[DFT-r2SCAN] Ca2NbPt3Si4 (P-4m2): states at Fermi level with spin-orbit coupling = 0.39 per eV per atom, cohesive energy with spin-orbit coupling = 5.34 eV/atom
[r2SCAN+rVV10] K4La3CeS8 (R-3m, no. 166): distance to the next valence band of its spin = 2.03 eV, distance to the valence top of the other spin = 2.01 eV
[DFT-r2SCAN] NaNp2F7 (C2/m): nearest neighbours (Np–F) = 2.24 Å, nearest neighbours (Na–F) = 2.49 Å
[r2SCAN+U] Sr2CoO4 (Cmce, no. 64): electrons per atom (filled shells, Co 3d) = 6.8, band centre from the valence band top (filled shells, Co 3d) = -4.78 eV, electrons per atom (filled shells, O 2p) = 5.1, band centre from the valence band top (filled shells, O 2p) = -2.01 eV
[DFT-r2SCAN] KAgCO3 (potassium silver carbonate) (Pcca, no. 54): electron mass (along b) = 1.7 m_e, electron mass (along c) = 2.6 m_e, electron mass (along a) = 4.2 m_e
[r2SCAN+U] double perovskite La2NiTiO6: mean Bader charge (La) = 2.16 e, mean Bader charge (Ni) = 1.33 e, mean Bader charge (Ti) = 2.34 e, mean Bader charge (O) = -1.33 e
[r2SCAN+U] AuCrF6 (R-3, no. 148): volume = 13 Å³/atom
[r2SCAN+rVV10] Sr2PtGa (R3m, no. 160): bulk modulus = 27 GPa
[DFT-r2SCAN] MgPd5In2 (I4/mmm): plasma frequency = 6.11 eV, rms Fermi velocity = 8.39 ×10⁵ m/s, resistivity times mean free path = 11.5 ×10⁻¹⁶ Ω m², lowest plasma frequency = 5.04 eV, highest plasma frequency = 6.58 eV, resistivity times mean free path along best axis = 9.77 ×10⁻¹⁶ Ω m²
[DFT-r2SCAN] NaAg2InF6 (P21/c, no. 14): mean Bader charge (Na) = 0.91 e, mean Bader charge (Ag) = 0.79 e, mean Bader charge (In) = 2.18 e, mean Bader charge (F) = -0.78 e
[r2SCAN+rVV10] Tl3Bi2NpSe6 (C2/m, no. 12): net magnetic moment = 0.0 μB/atom
[DFT-HSE06] PbCdIn2Cl6 (P4mm, no. 99): computed least direct gap = 4.04 eV, computed band gap with spin-orbit coupling = 3.14 eV, computed least direct gap with spin-orbit coupling = 3.49 eV
[r2SCAN+U] Li4ZnMnO6 (C2, no. 5): hole mass (along b) = 1.4 m_e, hole mass (at 4° from a) = 1.6 m_e, hole mass (at 4° from the normal to the ab plane) = 15 m_e
[DFT-r2SCAN] ZrV8W3 (P3m1, no. 156): bulk modulus = 219 GPa
[DFT-r2SCAN] Ca3USc2As6 (C2/m, no. 12): nearest neighbours (U–As) = 2.75 Å, nearest neighbours (Sc–As) = 2.79 Å, nearest neighbours (Ca–As) = 2.98 Å
[DFT-r2SCAN] La6CoGa3 (P21/c, no. 14): resistivity times mean free path along worst axis = 33.5 ×10⁻¹⁶ Ω m²